First-principles data

Formula  Symmetry  Case  Method  Remark  Result  observed
La4GeSbTe2  P2/m  wavelength: 633, thickness: 10  GGA-PBEsol  -  a* value -2; color coordinate b* 1; chroma in the L*a*b* color space 2; flat-surface absorptance averaged over the solar spectrum 63 %; visible light transmission (VLT) at 10 nm film thickness 39 %; width of the spectral range with hyperbolic behavior 0.00 eV  -
Ba2PaO4  Pbam  -  r2SCAN meta-GGA  -  K0 88 GPa  -
CsLaCdTe3  Cmcm  -  r²SCAN+rVV10  -  κ_lat along the a axis at 300 K from the phonon Boltzmann equation in r2SCAN 1.35 W m⁻¹ K⁻¹; b-axis κl at T = 300 K obtained by solving the BTE with the r²SCAN functional 0.38 W m⁻¹ K⁻¹; lattice thermal conductivity κL in the c direction at 300 K from the phonon BTE with the r2SCAN functional 0.84 W m⁻¹ K⁻¹; mean free path above which phonons carry half of the heat at 300 K (Boltzmann transport, r²SCAN) 13.4 nm; isotope-pure κph at T = 300 K, averaged over directions (BTE, r2SCAN) 0.86 W m⁻¹ K⁻¹; relative weight of four-phonon processes in the scattering of heat-conducting phonons at 300 K (r2SCAN Boltzmann transport) 13.7 %  -
Mg2CdZnS4  Pmn2_1  temperature: 300  r²SCAN+rVV10  -  LTC in the direction of easiest heat flow at 300 K from the phonon Boltzmann equation at the r2SCAN level 9.31 W m⁻¹ K⁻¹; isotope-pure κph at T = 300 K, averaged over directions (BTE, r2SCAN) 7.94 W m⁻¹ K⁻¹; relative weight of four-phonon processes in the scattering of heat-conducting phonons at 300 K (r2SCAN Boltzmann transport) 10.4 %; mean free path above which phonons carry half of the heat at 300 K (Boltzmann transport, r²SCAN) 152.7 nm; κ_lat along the a axis at 300 K from the phonon Boltzmann equation in r2SCAN 9.31 W m⁻¹ K⁻¹; b-axis κl at T = 300 K obtained by solving the BTE with the r²SCAN functional 6.10 W m⁻¹ K⁻¹  -
NdBiO2Cl2  P4/nmm  -  r2SCAN meta-GGA  4f moments left out  magnetic moment 0.00 μ_B/atom  -
NiMnP2O7  C2  -  r²SCAN+U  -  modulus of rigidity 58 GPa; Young's modulus 152 GPa  -
KDyCdTe3  Cmcm  -  Boltzmann equation in r²SCAN+rVV10  -  proportion of κ_lat due to interband phonon tunnelling at 300 K (r2SCAN with vdW interactions) 9.42 %; max/min LTC anisotropy at 300 K (DFT-r2SCAN + BTE) 4.04; lowest principal lattice thermal conductivity at 300 K from the phonon Boltzmann equation with r2SCAN force constants 0.37 W m⁻¹ K⁻¹; mean fractional phonon linewidth ⟨Γ/ω⟩ at T = 300 K from vdW-corrected r²SCAN 3.0 %; isotropic average of the lattice thermal conductivity tensor at 300 K (Boltzmann transport, r2SCAN meta-GGA) 0.95 W m⁻¹ K⁻¹  -
tetragonal ruthenium sesquisilicide  -  -  HSE06 hybrid DFT  -  calculated Eg^dir 0.87 eV  band gap 0.44 eV (tetragonal (high-temperature), high-temperature phase, from resistivity, resistivity vs temperature)
Y5HfIr6  Cmmm  (100) surface  r2SCAN meta-GGA  -  workfunction 3.73 eV  -
ScAlCO  P6_3mc  (10-10)-oriented surface  r2SCAN meta-GGA  -  ionization potential 4.15 eV  -
NbPt2  Immm  (013)-oriented surface  GGA-PBEsol  -  surface energy 2.45 J/m^2  -
ditantalum silicide  I4/mcm  (101)-oriented surface  r2SCAN meta-GGA  -  surface energy 2.78 J/m^2  -
spinel MgRh2O4  Fd-3m  -  r2SCAN meta-GGA  -  κ_lat along the a axis at 300 K from the phonon Boltzmann equation in r2SCAN 55.91 W m⁻¹ K⁻¹; b-axis κl at T = 300 K obtained by solving the BTE with the r²SCAN functional 55.91 W m⁻¹ K⁻¹; lattice thermal conductivity κL in the c direction at 300 K from the phonon BTE with the r2SCAN functional 55.91 W m⁻¹ K⁻¹; mean free path above which phonons carry half of the heat at 300 K (Boltzmann transport, r²SCAN) 205.2 nm; isotope-pure κph at T = 300 K, averaged over directions (BTE, r2SCAN) 56.20 W m⁻¹ K⁻¹; relative weight of four-phonon processes in the scattering of heat-conducting phonons at 300 K (r2SCAN Boltzmann transport) 2.7 %  -
MgHgSe2  I-42d  temperature: 300  r2SCAN meta-GGA  -  LTC in the direction of easiest heat flow at 300 K from the phonon Boltzmann equation at the r2SCAN level 0.83 W m⁻¹ K⁻¹; isotope-pure κph at T = 300 K, averaged over directions (BTE, r2SCAN) 0.76 W m⁻¹ K⁻¹; relative weight of four-phonon processes in the scattering of heat-conducting phonons at 300 K (r2SCAN Boltzmann transport) 36.4 %; mean free path above which phonons carry half of the heat at 300 K (Boltzmann transport, r²SCAN) 21.5 nm; κ_lat along the a axis at 300 K from the phonon Boltzmann equation in r2SCAN 0.71 W m⁻¹ K⁻¹; b-axis κl at T = 300 K obtained by solving the BTE with the r²SCAN functional 0.71 W m⁻¹ K⁻¹  -
YSc2N3  P-3m1  -  AMSET without the carriers' screening of phonons (r²SCAN's bands fitted to HSE06's, with spin-orbit coupling)  -  μe (AMSET, 900 K) 43 cm² V⁻¹ s⁻¹; maximum n-type power factor at 900 K (AMSET) 23.3 μW/(cm K²); Seebeck coefficient calculated with AMSET at 900 K and an electron concentration of 10¹⁹ cm⁻³ -361 μV/K; peak n-type ZT at 900 K with an assumed lattice thermal conductivity 1.01; μe (AMSET, 900 K, second-best axis) 43 cm² V⁻¹ s⁻¹; polar optical phonon scattering rate of electrons in the pure crystal at 900 K 145.8 per ps  -
SrGa4O7  C2/c  -  r2SCAN meta-GGA  -  K0 102 GPa  -
YHfRh  P4/nmm  -  r²SCAN+rVV10  -  modulus of rigidity 24 GPa; Young's modulus 65 GPa  -
Bi3SbTe6  P21/m  -  a photodiode's simulation (drift-diffusion, with HSE06's gap and AMSET on r²SCAN's bands)  -  photodiode 3 dB bandwidth 5.69 GHz; product of 3 dB bandwidth and QE 5.69 GHz; J_sat 1615.1 A/cm²  -
NiPdSi2  Pmc2_1  -  r²SCAN+rVV10  -  ρ_calc 6.95 g/cm^3; decomposition energy (negative if stable) 30 meV per atom; atomization energy per atom 5.24 eV/atom; D(EF) 0.25 per eV per atom  -
Hf2ZrN4  Pnma  -  r2SCAN meta-GGA  -  K0 239 GPa  -
In2(CN2)3  R-3c  -  r2SCAN meta-GGA  -  ρ_calc 3.75 g/cm^3; decomposition energy (negative if stable) -2 meV per atom; atomization energy per atom 5.17 eV/atom  -
Mn3Al2Ge  C2/m  -  r2SCAN meta-GGA  -  58.4 nm reflectivity calculated with time-dependent DFT 8.1 %; 30.4 nm reflectivity calculated with time-dependent DFT 0.20 %; TD-DFT optical penetration depth δp at λ = 58.4 nm 19.7 nm; TD-DFT optical penetration depth δp at λ = 30.4 nm 38.5 nm  -
Cd4ZnTe5  R3m  -  r²SCAN+rVV10  -  K0 44 GPa  -
Co6Si2B  P-62m  -  r2SCAN meta-GGA  -  width of the spectral range with hyperbolic behavior 0.00 eV; chroma in the L*a*b* color space 4; perceptual lightness L* 76.3; a* value 1; color coordinate b* 4; minimum plasma energy over polarizations 0.75 eV  -
V2RuN  P63/mmc  -  r2SCAN meta-GGA  -  K0 289 GPa  -
Bi14MoO24  P1  -  r²SCANh  -  static k value 23.4  -
BaWN3  P2_1/c  (10-1)-oriented surface  r2SCAN meta-GGA  -  surface energy 0.88 J/m^2  -
Ge4SiSe6  Cc  -  DD-r²SCANH with spin-orbit coupling  -  Eg^dir − Eg (DD-r2SCANH) 0.11 eV  -
BaLu2Te4  Pnma  -  r²SCAN+rVV10  -  enthalpy of formation -1.75 eV/atom  -
Sn2O3  R-3  -  vdW-DF3-opt2  -  ρ_calc 5.51 g/cm^3; decomposition energy (negative if stable) 47 meV per atom  -
NiAs2O4  P4_2/mbc  -  r²SCAN+U, with HSE06's ε∞  -  maximum zone-center phonon frequency with LO-TO splitting 826 cm^-1  -
Ca3Al2N4  C2/c  -  HSE06 hybrid DFT  -  calculated VBM–CBM gap 3.75 eV  -